{"formula": "Hg2ZnS3", "sg": "Cmc21", "case": "(110)-oriented surface, top layer S, then HgZnS, from the bulk band edges", "xc": "DFT (r2SCAN)", "conduction band minimum below the vacuum level [eV]": 5.16}